{"compound": "bare Cu(111)", "system": "ordered monolayer of the carboxylic acid C12H22O2 (R-COOH → RCOO* + ½ H2, R = undec-10-enyl), 4.55 molecules per nm², 1 per cell", "method": "BEEF-vdW on rev-vdW-DF2 geometries", "remark": "this kind of calculation missed its lab check; such changes were mostly too negative", "ΔΦ [eV]": -0.53}
{"compound": "clean monoclinic ZrO2(-111)", "system": "ordered monolayer of the carboxylic acid C5H10O2 (R-COOH → RCOO* + H*, R = butyl, H* on a surface anion), 2-molecule cell, 4.51 molecules/nm²", "method": "optB88-vdW on rev-vdW-DF2 geometries", "remark": "this kind of calculation missed its lab check; such changes were mostly too negative", "work function shift ΔΦ on coating (vacuum-level step, excluding band bending) [eV]": -0.95}
{"compound": "bare monoclinic WO3(001)", "system": "ordered monolayer of the thiol C10H5F17S (R-SH → RS* + H*, R = 1H,1H,2H,2H-perfluorodecyl, H* on a surface anion), 3.69 molecules per nm², 2 per cell", "method": "BEEF-vdW on rev-vdW-DF2 geometries", "remark": "this kind of calculation missed its lab check; such changes were mostly too negative; protons moved, so the layer isn't quite the equation's product", "work function shift ΔΦ on coating (vacuum-level step, excluding band bending) [eV]": -0.42}
{"compound": "H–Si(111) (one H on each surface Si)", "system": "ordered monolayer of the alkyne C14H26 (Si-H* + R-C≡CH → Si-CH=CHR*, R = dodecyl), 2-molecule cell, 5.21 molecules/nm²", "method": "optB88-vdW on rev-vdW-DF2 geometries", "remark": "this kind of calculation missed its lab check; such changes were mostly too negative", "work function shift ΔΦ on coating (vacuum-level step, excluding band bending) [eV]": -1.13}
{"compound": "clean monoclinic HfO2(001)", "system": "ordered monolayer of the carboxylic acid C13H26O2 (R-COOH → RCOO* + H*, R = dodecyl, H* on a surface anion), 1-molecule cell, 3.79 molecules/nm²", "method": "rev-vdW-DF2", "remark": "this kind of calculation missed its lab check; such changes were mostly too negative; includes a rearrangement of the surface", "work function shift ΔΦ on coating (vacuum-level step, excluding band bending) [eV]": -1.82}
{"compound": "bare (101)-oriented anatase TiO2 substrate", "system": "ordered monolayer of the amine C4H11N (R-NH2 → RNH2*, R = butyl), 2-molecule cell, 5.17 molecules/nm²", "method": "BEEF-vdW on rev-vdW-DF2 geometries", "remark": "this kind of calculation missed its lab check; such changes were mostly too negative", "work function shift ΔΦ on coating (vacuum-level step, excluding band bending) [eV]": -2.89}
{"compound": "adsorbate-free α-Al2O3(0001)", "system": "ordered monolayer of the carboxylic acid C3H6O2 (R-COOH → RCOO* + H*, R = ethyl, H* on a surface anion), 1-molecule cell, 2.56 molecules/nm²", "method": "rev-vdW-DF2", "remark": "this kind of calculation missed its lab check; such changes were mostly too negative", "work function shift ΔΦ on coating (vacuum-level step, excluding band bending) [eV]": -0.49}
{"compound": "α-SiO2(0001) (quartz) bearing 9.7 geminal Si-OH groups per nm²", "system": "ordered monolayer of the silanetriol C2H8O3Si (O-H* + R-Si(OH)3 → O-Si(OH)2R* + H2O, R = ethyl), 1-molecule cell, 4.87 molecules/nm²", "method": "BEEF-vdW on rev-vdW-DF2 geometries", "remark": "this kind of calculation missed its lab check; such changes were mostly too negative; the silanes aren't cross-linked", "work function shift ΔΦ on coating (vacuum-level step, excluding band bending) [eV]": -0.97}
{"compound": "bare (111)-oriented silver surface", "system": "ordered monolayer of the phosphonic acid C8H19O3P (R-PO(OH)2 → RPO3H* + ½ H2, R = octyl), 1-molecule cell, 4.63 molecules/nm²", "method": "rev-vdW-DF2", "remark": "this kind of calculation missed its lab check; such changes were mostly too negative", "ΔΦ [eV]": -0.81}
{"compound": "bare (100)-oriented TiN surface", "system": "ordered monolayer of the phosphonic acid C8H19O3P (R-PO(OH)2 → RPO3* + H2, R = octyl), 1-molecule cell, 3.74 molecules/nm²", "method": "r2SCAN+rVV10 on rev-vdW-DF2 geometries", "remark": "this kind of calculation missed its lab check; such changes were mostly too negative", "ΔΦ [eV]": 0.87}
{"compound": "bare (110)-oriented tungsten surface", "system": "ordered monolayer of the thiol C6H5F9S (R-SH → RS* + ½ H2, R = 1H,1H,2H,2H-perfluorohexyl), 1-molecule cell, 3.54 molecules/nm²", "method": "BEEF-vdW on rev-vdW-DF2 geometries", "remark": "this kind of calculation missed its lab check; such changes were mostly too negative", "ΔΦ [eV]": -0.16}
{"compound": "bare (111)-oriented Cu2O surface", "system": "ordered monolayer of the sulfonic acid C12H26O3S (R-SO3H → RSO3* + H*, R = dodecyl, H* on a surface anion), 1-molecule cell, 3.23 molecules/nm²", "method": "rev-vdW-DF2", "remark": "this kind of calculation missed its lab check; such changes were mostly too negative; a non-stoichiometric surface may be more stable; includes a rearrangement of the surface", "work function shift ΔΦ on coating (vacuum-level step, excluding band bending) [eV]": -0.98}